First-principles data

formula  symmetry  system  functional  remark  result
H–Si(100)(2×1) with one Si–H bond per dimer atom  -  C atom (in CO2; bonded to 2 O, and to Si of the surface) of reacted CO2 (inserted into a surface Si-Si bond), coverage 0.85 per nm²  r2SCAN on r2SCAN+rVV10 geometries  other products may be lower  atoms-in-molecules (AIM) charge on C in the ground state 1.02 e
3R-MoS2  R3m  interstitial Na, with the pure elements as reservoirs  HSE  a lower state may be missing; not checked against measurements  defect formation energy E^f for a mid-gap Fermi level -0.26 eV; most stable charge state with the Fermi level at midgap 1 e; formation energy E_f of the defect with charge +1 for a Fermi level at the top of the valence band -0.93 eV
wurtzite GaN with B on 6.25% of the cation sites  -  stress-free, one quasi-random Ga45B3N48 cell, lowest unconstrained path found for polarization reversal in 48 formula units  r2SCAN+rVV10  not checked against measurements  polarisation switching barrier 119.7 meV per formula unit
free pair of neutral cadmium and xenon atoms  -  lowest electronic state found, head-on collision, by centre-of-mass energy  scalar-relativistic ωB97M-V  not checked against measurements  turning-point distance for a collision energy of 1 eV 2.709 angstrom; turning-point distance for a collision energy of 3 eV 2.316 angstrom; turning-point distance for a collision energy of 10 eV 1.915 angstrom; turning-point distance for a collision energy of 30 eV 1.584 angstrom; turning-point distance for a collision energy of 100 eV 1.259 angstrom; turning-point distance for a collision energy of 300 eV 1.001 angstrom